The Si_Hf-Si_Hf associate in HfO₂ (hafnium oxide) (Pca2₁) (charge +1, spin 1/2, about C1 symmetry, nucleus: Hf with 7 O at 2.03 to 2.29 Å, 3.71 Å from the atom with the most spin) was studied in r²SCAN on HSE06 geometries (remark: a lower, rearranged state exists; the electron may be partly the host's own; the isotropic part lacks core polarization), where its isotropic ¹⁷⁷Hf hyperfine coupling a equals -5.00 MHz and its axial ¹⁷⁷Hf hyperfine coupling b (A∥ = a + 2b) equals -0.14 MHz.